Ag impurity at the Sigma 3 (111) symmetric tilt boundary about [1-10] in bcc W, areal solute density 1/0.70 nm⁻²
functional: r2SCAN meta-GGA
remark: not checked against measurements
free-surface segregation energy, ΔE_seg^FS, relative to substitutional solute in bulk W, for the lowest-energy site on either fracture surface (negative = segregation favored): -3.00 eV